Computed values

Calculations on CH3OH on (110)-oriented tetragonal MoSi2 with a mixed Mo/Si terminating layer with detailed balance with unit sticking on r2SCAN+rVV10//rev-vdW-DF2 (remark: the same calculation in rev-vdW-DF2 missed its lab check on binding energies) yield a log10 of the desorption rate constant in s⁻¹ (200 °C) of 6.7, a log10 of the desorption rate constant in s⁻¹ (300 °C) of 8.3 and a log10 of the desorption rate constant in s⁻¹ (400 °C) of 9.4.

Calculations on atomic Br adsorbed on Al-terminated D023-ZrAl3(110) with detailed balance with unit sticking on optB88-vdW//rev-vdW-DF2 (remark: the same calculation in rev-vdW-DF2 missed its lab check on binding energies) yield a log10 of the desorption rate constant in s⁻¹ (200 °C) of -24.1, a log10 of the desorption rate constant in s⁻¹ (300 °C) of -17.5 and a log10 of the desorption rate constant in s⁻¹ (400 °C) of -12.8.